We ran r²SCAN+rVV10+SOC on a neutral Ga interstitial in Mg2Pt3Ga2 (space group R-3m) (28-atom cell, from the pure elements) (remark: doubtful: it includes the strain energy of another functional's geometry) and found that its ΔEf is 0.87 eV.

We ran DFT-r2SCAN on a neutral Al-on-In antisite in In2Al5Sb7 (space group Imm2) (28-atom cell, from the pure elements) (remark: doubtful: it includes the strain energy of another functional's geometry) and found that its ΔEf is -0.09 eV.

When a neutral Sc-on-Ir antisite defect in tetragonal Sc3Ir2Cu (space group P4/mmm) (vs. pure elements, 24 atoms/cell) is calculated with DFT-HSE06 (remark: doubtful: it includes the strain energy of another functional's geometry), the ΔEf is 3.37 eV.

When a neutral O vacancy (next to 1 As) in BaBAsO5 (space group P3121) (24-atom cell, from the pure elements) is calculated with DFT-r2SCAN, the ΔEf is 2.19 eV.

When a neutral vacant Ti site in tetragonal Hf2TiInN (space group P4/mmm) (vs. pure elements, 30 atoms/cell) is calculated with r²SCAN+SOC, the ΔEf is 1.75 eV.

We ran MACE-MPA-0 (machine-learned potential) on a neutral Ti vacancy (site 3 of 4) in Ti4GeSb7 (space group Pm) (24-atom cell, from the pure elements) and found that its ΔEf is 1.78 eV.

When neutral H in an interstitial position in triclinic ordered GaP0.5Sb0.5 (space group P1) (vs. pure elements, 32 atoms/cell) is calculated with PET-OMat-S (machine-learned potential), the ΔEf is 1.01 eV.

We ran DFT-r2SCAN on a neutral Ca vacancy in Ca2Sc2Sb2P (space group I4/mmm) (35-atom cell, from the pure elements) and found that its ΔEf is 1.35 eV.

We ran DFT-HSE06 on a neutral vacant Ca site in tetragonal Ca2Ir3AuGe4 (space group P-4m2) (vs. pure elements, 40 atoms/cell) (remark: doubtful: it includes the strain energy of another functional's geometry) and found that its ΔEf is 3.55 eV.

When a neutral vacant Os site in monoclinic OsClBr3 (space group Cc) (vs. pure elements, 30 atoms/cell) is calculated with rVV10, the ΔEf is 0.98 eV.

When a neutral vacant La site in tetragonal LaPd4Ag2 (space group I4/mmm) (vs. pure elements, 28 atoms/cell) is calculated with SOGGA (remark: doubtful: it includes the strain energy of another functional's geometry), the ΔEf is 5.91 eV.

When a neutral Cd vacancy in Rb2Cd2OSe2 (space group C2/m) (28-atom cell, from the pure elements) is calculated with r²SCAN+rVV10 (remark: doubtful: it includes the strain energy of another functional's geometry), the ΔEf is 3.91 eV.

When a neutral Sc vacancy (3-fold site) in Sc3GeN2 (space group P63/mmc) (36-atom cell, from the pure elements) is calculated with r²SCAN+SOC (remark: doubtful: it includes the strain energy of another functional's geometry), the ΔEf is 3.96 eV.

We ran DFT-r2SCAN on a neutral vacant P site (site 3 of 4) in monoclinic ordered AlP0.8Sb0.2 (space group Cm) (vs. pure elements, 50 atoms/cell) and found that its ΔEf is 4.50 eV.

We ran r²SCAN+rVV10 on neutral Cu in an interstitial position in orthorhombic ordered Cd0.25Hg0.25Zn0.5Te (space group Amm2) (vs. pure elements, 32 atoms/cell) and found that its ΔEf is 2.05 eV.

When a neutral Fe vacancy (site 2 of 3) in ScFe12 (space group Immm) (26-atom cell, Fe-rich) is calculated with PET-OMat-S (machine-learned potential), the ΔEf is 1.88 eV.